First-principles data

## amorphous Ga2O3, Ga atom (bonded to 5 O; 3.58 Å from the defect) at an O vacancy with one H 2.9 Å away (charge -1; as H on metal; the missing O was bonded to 3 Ga; the metals nearest to the vacant site are Ga at 1.3 Å, Ga at 1.6 Å, Ga at 2.6 Å, Ga at 3.5 Å and Ga at 3.5 Å)
HSE06 on r²SCAN geometries results
remark: such values missed their lab check; a learned potential made the glass; metals trap two of the electrons
⁷¹Ga quadrupole coupling constant (C_Q): -11.6 MHz